| Compound | System | Functional | Remark | Result |
|---|---|---|---|---|
| a free-standing (011) film of 8 cation layers cut from polar orthorhombic (Pca21) Hf0.5Zr0.5O2 | polar axis c, Hf and Zr in alternate planes, with 2 × (F⁻ added on the positive face and O replaced by F on the negative face) per 37 Å² cell, faces named by its polarization as cut | r²SCAN+rVV10 | not checked against measurements; the film left that phase as it relaxed, and what it became depends on the search | excess energy per surface area (mean of both faces, relative to the crystal and free HF and H2O at 0 K) 0.816 J/m²; energy relative to the bulk monoclinic (P21/c) phase and free HF and H2O at 0 K 277.3 meV per cation; vacuum level at the polarization's positive face minus that at its negative face 0.00 eV |
| vacuum-separated HfO2 (010) slab containing 2 cation planes and constructed from the non-centrosymmetric orthorhombic structure (space group Pca2_1) | top and bottom surfaces each losing 2 O per 26 Å² cell and gaining 2 F per O lost, polar direction c | r²SCAN on r²SCAN+rVV10 geometries | not checked against measurements; the film left that phase as it relaxed, and what it became depends on the search | excess energy per surface area (mean of both faces, relative to the crystal and free HF and H2O at 0 K) -1.594 J/m²; energy relative to the bulk monoclinic (P21/c) phase and free HF and H2O at 0 K -1247.4 meV per cation; energy change from the bare film (per O replaced by 2 F, taking up HF and giving off H2O, negative if favorable) -2.915 eV; magnitude of the difference between its faces' vacuum levels 0.00 eV |
| unsupported (111) nanosheet of 5 cation layers taken from the cubic P-43m polymorph of ZrO2 | each surface carrying 2 added H2O per 45 Å² | r²SCAN+rVV10 | not checked against measurements; the film left that phase as it relaxed, and what it became depends on the search | excess energy per surface area (mean of both faces, relative to the crystal and free H2O at 0 K) 0.343 J/m²; energy relative to the bulk monoclinic (P21/c) phase and free H2O at 0 K 185.1 meV per cation |